Calculated properties

We ran LDA (VWN) on CuGaNi<sub>2</sub> in I-4m2 and found that its density of states N(E) averaged over approximately E<sub>F</sub> ± 0.2 eV is 0.543 states/eV per atom and its avg. Fermi velocity v<sub>F</sub> is 4.790 10⁵ m/s.
When AuCa<sub>2</sub>P<sub>2</sub>Pt in P-6m2 (+4.5% biaxial strain in the (001) plane, other dimensions held) is calculated with HSE06, the density of states N(E) averaged over approximately E<sub>F</sub> ± 0.2 eV is 0.162 states/eV per atom, the E(ε) − E(0) is 43.80 meV atom⁻¹ and the mean in-plane stress σ<sub>∥</sub> (positive = tensile) is 6.902 GPa.